Calculated properties

At the PBE0-D3(BJ)//ωB97X-D3(BJ) level, the gas-phase dissociative electron attachment e⁻ + Rh(Me-amd)2 → Rh(Me-amd) + Me-amd⁻ (Me-amd: N,N'-dimethylacetamidinato) (remark: not checked against measurements; a ground state's spin is unsure) shows a thermochemical threshold energy at 0 K of 2.41 eV.

At the B2GP-PLYP-D3(BJ)//ωB97X-D3(BJ) level, the gas-phase dissociative ionization e⁻ + SiMe2(nBu) → SiMe2 + nBu⁺ (rearranged) + 2 e⁻ (remark: not checked against measurements) shows a thermochemical threshold energy at 0 K of 9.61 eV.

At the PBE0-D3(BJ)//ωB97X-D3(BJ) level, the gas-phase dissociative ionization e⁻ + InH2(OiPr) → InH(OiPr) + H⁺ + 2 e⁻ (remark: not checked against measurements) shows a thermochemical threshold energy at 0 K of 16.42 eV.

According to ωB97M-V//ωB97X-D3(BJ), the gas-phase dissociative electron attachment e⁻ + SnMe(OMe)2 → Sn(OMe)2⁻ + CH3 (remark: not checked against measurements) has a thermochemical threshold energy at 0 K of 0.10 eV.

According to CCSD(T)//ωB97X-D3(BJ), Pt(CO)$_2$⁻ formation through loss of neutral NH$_3$ in DEA to gaseous Pt(CO)$_2$(NH$_3$) (remark: not checked against measurements) has a thermochemical threshold energy at 0 K of -0.46 eV.

At the CCSD(T)//ωB97X-D3(BJ) level, the dissociative (e,2e) reaction of gas-phase CoH$_2$F leading to atomic F and rearranged CoH$_2$⁺ (remark: not checked against measurements; some of this molecule's thresholds have a large triples correction; a ground state's spin is unsure; a species has a lower, rearranged form) shows a thermochemical threshold energy at 0 K of 11.06 eV.

According to r2SCAN-D4//ωB97X-D3(BJ), dissociative electron attachment to gas-phase V(CF$_3$)Cl$_3$ yielding V(CF$_3$)Cl$_2$⁻ + Cl (remark: not checked against measurements) has a thermochemical threshold energy at 0 K of 0.85 eV.

At the ωB97M-V//ωB97X-D3(BJ) level, the gas-phase dissociative ionization e⁻ + Ni(PMe3) → Ni⁺ + PMe3 + 2 e⁻ (remark: not checked against measurements; unsure, as CCSD(T) disagrees; a ground state's spin is unsure) shows a thermochemical threshold energy at 0 K of 8.59 eV.

At the CCSD(T)//ωB97X-D3(BJ) level, dissociative electron attachment to gas-phase WF$_2$(NH$_2$) yielding WF(NH$_2$)⁻ + F (remark: not checked against measurements; a ground state's spin is unsure) shows a thermochemical threshold energy at 0 K of 4.79 eV.

At the r2SCAN-D4//ωB97X-D3(BJ) level, the gas-phase dissociative ionization e⁻ + AlMe(NEt2) → AlMe + NEt2⁺ (rearranged) + 2 e⁻ (remark: not checked against measurements) shows a thermochemical threshold energy at 0 K of 7.70 eV.

According to ωB97M-V//ωB97X-D3(BJ), dissociative electron attachment to gas-phase SiHFCl$_2$ yielding Cl⁻ and SiHFCl (remark: not checked against measurements) has a thermochemical threshold energy at 0 K of 1.35 eV.

At the B2GP-PLYP-D3(BJ)//ωB97X-D3(BJ) level, the gas-phase dissociative ionization e⁻ + Cu(acac)(CNMe) → Cu(CNMe) + acac⁺ (rearranged) + 2 e⁻ (CNMe: methyl isocyanide, acac: acetylacetonato) (remark: not checked against measurements) shows a thermochemical threshold energy at 0 K of 12.99 eV.

At the r2SCAN-D4//ωB97X-D3(BJ) level, the gas-phase dissociative electron attachment e⁻ + Pd(OAc)2 → Pd(OAc) + OAc⁻ (remark: not checked against measurements) shows a thermochemical threshold energy at 0 K of 0.67 eV.

At the PBE0-D3(BJ)//ωB97X-D3(BJ) level, the gas-phase ion-pair formation e⁻ + Sc(OH)3 → Sc(OH)2⁺ + OH⁻ + e⁻ (remark: not checked against measurements) shows a thermochemical threshold energy at 0 K of 9.67 eV.

At the PBE0-D3(BJ)//ωB97X-D3(BJ) level, dissociative electron attachment to gas-phase TiClI yielding Cl⁻ and TiI (remark: not checked against measurements) shows a thermochemical threshold energy at 0 K of 1.41 eV.

According to r2SCAN-D4//ωB97X-D3(BJ), the gas-phase dissociative electron attachment e⁻ + ZrCl3(OtBu) → ZrCl3 + OtBu⁻ (remark: not checked against measurements) has a thermochemical threshold energy at 0 K of 3.30 eV.